DFT results

CaCu2SiSe3Te in Ama2; PBEsol; E − E(Cm order, 54% unlike pairs): 13.98 meV per atom
ordered InP0.375Sb0.625 in Cm, Cm site ordering, fraction of unlike pairs = 46%; PBEsol; E − E(Cm order, 54% unlike pairs): 15.01 meV per atom